Calculated properties

crystal  space group  system  functional  remark  result
monoclinic HfO2(001) after amination, with bridge-bonded NH2 at 3.8 nm⁻² and bridge-bonded OH at 3.8 nm⁻²  -  surface Hf atom (bonded to 5 O, and to O of the adsorbate; 1.4 Å below the adsorbate-free surface's top heavy atom) beside reacted atomic O (turned into H2NO (with NH2 from the slab, on Hf)), coverage 0.95 × 10¹⁴ cm⁻²  r2SCAN on r2SCAN+rVV10 geometries  the surface is metastable, as it has a lower form; other products may be lower  Q_Bader of Hf (ground state) 2.60 e; final-state partial charge on Hf from Bader analysis, including the charge of the core hole 2.73 e
monoclinic ZrO2  P21/c  (Hf(Zr) + Ga(Zr)) complex, charge -1, atom: Hf with 7 O at 2.04 to 2.25 Å, part of the defect  r²SCAN  -  QTAIM atomic charge of Hf in the ground state 2.65 e